Calculations on MgCO3·5H2O (space group P-1) with r²SCAN+rVV10 yield a K0 of 26 GPa.
With r2SCAN, we obtain for MoGa2Si (space group P21/c) an E_form of -0.02 eV per atom.
Calculations on ScIn5S4 (space group P2/m, No. 10) with r²SCAN+rVV10 yield an E_form of -0.87 eV per atom.
With HSE06, we obtain for NaCaOsReO6 (space group P21, No. 4) a computed E_gap of 1.03 eV.
Calculations on YZr2Te3 (space group P-6m2, No. 187) with r²SCAN+rVV10 yield a magnetization of 0.00 T, a magnitude of the spin polarization at the Fermi level of 0.00 % and an energy advantage of parallel spin alignment over the best alternative arrangement of -10 meV per magnetic atom.
Calculations on the (20-1) Hf5TiN5 surface (space group C2/m, No. 12) with r2SCAN yield a surface formation energy of 1.67 J m-2.
With r2SCAN, we obtain for L10 NiPd a site magnetic moment (max.) of 0.96 μ_B, a magnetization of 0.55 T, a magnitude of the spin polarization at the Fermi level of 80 % and an energy advantage of parallel spin alignment over the best alternative arrangement of 59 meV per magnetic atom.
Calculations on In2SiSe5 (space group P-1, No. 2) with r²SCAN+rVV10 yield a mass per unit volume of 5.38 g/cc, an E_hull (compound itself excluded from the hull) of 71 meV/atom and an E_coh per atom of 3.49 eV per atom.
Calculations on SrGa2GeN4 (space group I-42m, No. 121) with r2SCAN yield a cell volume per atom of 12.8 Å³ per atom.
Calculations on the (11-1) Ag2TaSbO6 surface (space group C2/c, No. 15) with r2SCAN yield a surface formation energy of 0.82 J m-2.
Calculations on Pb5SnO8 (space group P2/m, No. 10) (light: 450, lifetime: 1, gap: G0W0, bands: semilocal) with AMSET (on r²SCAN's bands) yield an electron mobility (μe) of the cell's absorber of 33.4 cm²/Vs and a hole mobility in the cell of 6.2 cm²/Vs.
Calculations on Fe2AlS4 (space group R3m) with r2SCAN yield an E_form of -0.78 eV per atom.
Calculations on AlGe (space group Pbca, No. 61) with r2SCAN yield a cell volume per atom of 20.2 Å³ per atom.
Calculations on Bi2Sb2TeSe5 (space group Pm) with r²SCAN+rVV10 yield an E_form of -0.33 eV per atom.
With r2SCAN, we obtain for MnTcF6 (space group P2/c, No. 13) a shear modulus μ of 22 GPa and a Young's modulus (Y) of 50 GPa.
Calculations on V3O5F (space group Pmn21, No. 31) with r²SCAN+U yield a net magnetic moment μ of 0.44 Bohr magnetons per atom.